{"compound": "aminated monoclinic HfO₂(001) slab (bridging NH₂: 3.8 nm⁻², bridging OH: 3.8 nm⁻²) with 7.6 HCl nm⁻² adsorbed", "system": "reaction HCl(g) → HCl(surface, split or whole), 1.05 nm² cell", "method": "RPBE//r²SCAN+rVV10", "remark": "not checked against measurements; a rebuilt layer, which a real surface needn't reach; the starting surface has a lower form", "mean energy of reaction for building up this coverage from zero [eV]": -0.82, "mean ΔE_rxn from 5.7 nm⁻² up to this coverage [eV]": -0.99}
{"compound": "initially bare Cu(111), after adsorbing 1.5 S per nm²", "system": "reaction S(g) → S(surface), 0.66 nm² cell", "method": "rev-vdW-DF2//r²SCAN+rVV10", "remark": "r2SCAN+rVV10 missed its lab check", "mean energy of reaction for building up this coverage from zero [eV]": -4.44}
{"compound": "rearranged fluorinated rutile TiO₂(110) with F at terminal and bridging sites, after HF adsorption to a coverage of 1.7 nm⁻²", "system": "reaction HF(g) → HF(surface, split or whole), 1.15 nm² cell", "method": "RPBE//r²SCAN+rVV10", "remark": "not checked against measurements; a rebuilt layer, which a real surface needn't reach; sensitive to the slab's thickness", "mean energy of reaction for building up this coverage from zero [eV]": -0.53, "mean ΔE_rxn from 0.9 nm⁻² up to this coverage [eV]": -0.83}
{"compound": "initially bare bixbyite In2O3(111), after adsorbing 0.6 HBr per nm²", "system": "reaction HBr(g) → HBr(surface, split or whole), 1.78 nm² cell", "method": "HSE06//r²SCAN+rVV10", "remark": "not checked against measurements", "mean energy of reaction for building up this coverage from zero [eV]": -2.68}
{"compound": "O-covered Al(111) at a coverage of 4.8 O atoms/nm², starting from the clean surface", "system": "reaction O(g) → O(surface), 0.83 nm² cell", "method": "rev-vdW-DF2//r²SCAN+rVV10", "remark": "r2SCAN+rVV10 missed its lab check", "mean energy of reaction for building up this coverage from zero [eV]": -7.70}
{"compound": "hydroxylated α-Al2O3(0001), with 15.3 bridging OH per nm², after adsorbing 1.5 HCl per nm²", "system": "reaction HCl(g) → HCl(surface, split or whole), 1.37 nm² cell", "method": "(RPA+rSE)@PBEsol//r²SCAN+rVV10", "remark": "not checked against measurements", "mean energy of reaction for building up this coverage from zero [eV]": -0.72}
{"compound": "F-adsorbed TiN(100) (θ = 8.4 F/nm², initially adsorbate-free surface)", "system": "reaction HF(g) → F(surface) + 1/2 H2(g), 0.71 nm² cell", "method": "RPBE//r²SCAN+rVV10", "remark": "not checked against measurements", "mean energy of reaction for building up this coverage from zero [eV]": -1.13}
{"compound": "I-covered Pt(111) at a coverage of 5.0 I atoms/nm², starting from the clean surface", "system": "reaction I(g) → I(surface), 0.80 nm² cell", "method": "r²SCAN+rVV10", "remark": "this method missed its lab check; r2SCAN+rVV10's magnetism here may be an artefact", "mean energy of reaction for building up this coverage from zero [eV]": -2.93}
{"compound": "initially unmodified, bare monoclinic ZrO₂(-111) in which 6.8 O per square nanometre have each given way to 2 Cl", "system": "reaction O(surface) + 2 HCl(g) → 2 Cl(surface) + H2O(g), 1.33 nm² cell", "method": "HSE06//r²SCAN+rVV10", "remark": "not checked against measurements; a rebuilt layer, which a real surface needn't reach", "mean energy of reaction for building up this coverage from zero [eV]": -0.66, "mean ΔE_rxn from 5.3 nm⁻² up to this coverage [eV]": 0.25}
{"compound": "H-adsorbed AlN(10-10) (θ = 6.5 H/nm², initially adsorbate-free surface)", "system": "reaction 1/2 H2(g) → H(surface), 0.93 nm² cell", "method": "r²SCAN+rVV10", "remark": "not checked against measurements", "mean energy of reaction for building up this coverage from zero [eV]": -0.88, "mean ΔE_rxn from 4.3 nm⁻² up to this coverage [eV]": -0.75}
{"compound": "H/Ge(100), coverage 12.5 H nm⁻², adsorbed on the clean p(2×2) buckled-dimer reconstruction", "system": "reaction H(g) → H(surface), 1.28 nm² cell", "method": "RPBE//r²SCAN+rVV10", "remark": "r2SCAN+rVV10 missed its lab check on metals; a rebuilt layer, which a real surface needn't reach", "mean energy of reaction for building up this coverage from zero [eV]": -2.38}
{"compound": "initially bare Ru(0001), after adsorbing 11.9 H per nm²", "system": "reaction 1/2 H2(g) → H(surface), 0.76 nm² cell", "method": "RPBE//r²SCAN+rVV10", "remark": "r2SCAN+rVV10 missed its lab check", "mean energy of reaction for building up this coverage from zero [eV]": -0.42, "mean ΔE_rxn from 7.9 nm⁻² up to this coverage [eV]": -0.38}
{"compound": "initially bare Mo(110), after adsorbing 4.8 F per nm²", "system": "reaction HF(g) → F(surface) + 1/2 H2(g), 0.84 nm² cell", "method": "RPBE//r²SCAN+rVV10", "remark": "r2SCAN+rVV10 missed its lab check", "mean energy of reaction for building up this coverage from zero [eV]": -0.98}
{"compound": "Cl-covered Ir(111) at a coverage of 7.9 Cl atoms/nm², starting from the clean surface", "system": "reaction 1/2 Cl2(g) → Cl(surface), 0.76 nm² cell", "method": "r²SCAN+rVV10", "remark": "this method missed its lab check", "mean energy of reaction for building up this coverage from zero [eV]": -1.87, "mean ΔE_rxn from 5.2 nm⁻² up to this coverage [eV]": -1.69}
{"compound": "hydroxylated wurtzite ZnO(0001) with 5.6 bridging OH per nm², plus 1.8 HF per nm² adsorbed on it", "system": "reaction HF(g) → HF(surface, split or whole), 1.08 nm² cell", "method": "rev-vdW-DF2//r²SCAN+rVV10", "remark": "not checked against measurements; a rebuilt layer, which a real surface needn't reach; the polar slab has an unscreened field", "mean energy of reaction for building up this coverage from zero [eV]": -1.64, "mean ΔE_rxn from 0.9 nm⁻² up to this coverage [eV]": -1.65}
{"compound": "initially adsorbate-free β-Si₃N₄(0001) surface in a rearranged configuration, with N atoms replaced at an areal density of 2.7 nm⁻², each by 3 Cl", "system": "reaction N(surface) + 3/2 Cl2(g) → 3 Cl(surface) + 1/2 N2(g), 1.50 nm² cell", "method": "RPBE//r²SCAN+rVV10", "remark": "not checked against measurements; a rebuilt layer, which a real surface needn't reach; its edge-sharing tetrahedra may be unusually reactive", "mean energy of reaction for building up this coverage from zero [eV]": -5.99}